DFT results

When Mg2GeSe4 [Pnma] is calculated with r²SCAN+U, scaled to measurement, the Mn²⁺ luminescence energy from r2SCAN+U is 1.73 eV.

We ran a fit to the RPA's screening (on r²SCAN's bands) on C₄H₆O₃ [No. 14] and found that its inverse screening radius is 1.40 Å⁻¹.

We ran r²SCAN+rVV10 on Mg₂ZnAs₂ (magnesium zinc arsenide) [No. 73] and found that its compression modulus is 60 GPa.

We ran r2SCAN meta-GGA on the (101̄1) surface plane of Pt₃Te₂ (platinum telluride) [No. 155] and found that its r²SCAN ΔE_ads(H) is -0.162 eV, its r²SCAN adsorption energy of CO is -1.28 eV and its r²SCAN adsorption energy difference ΔE_H − ΔE_CO is 1.12 eV.

We ran r2SCAN meta-GGA on intermetallic ScNiGa₂ [No. 63] and found that its calculated density is 6.60 g/cm^3, its E_hull (compound itself excluded from the hull) is -44 meV per atom, its cohesive energy (E_coh) is 4.28 eV per atom and its density of states at the Fermi level is 0.36 per eV per atom.

We ran r²SCAN, against HSE06's band edges on Ag(Mg) in MgBeSn₂P₄ (magnesium beryllium tin phosphide) [No. 82] and found that its donor ionization energy is 1.66 eV, its EA − EV is 0.60 eV, its ionisation energy of the defect's deepest level with respect to the closer band edge is 0.60 eV, its defect emission peak energy is 1.13 eV and its classical barrier for nonradiative carrier capture is 2.31 eV.

We ran r²SCAN+U+rVV10 on CuMn₂O₆ (copper manganese oxide) [No. 162] and found that its site magnetic moment (max.) is 2.51 μB, its saturation magnetization is 0.42 T, its absolute DOS spin polarization at EF is 100 % and its ferromagnetic stabilization energy relative to the lowest competing magnetic order is -75 meV per magnetic atom.

We ran r²SCAN+rVV10 on PdSeO₃ [No. 11] and found that its ΔEf is -0.7 eV per atom.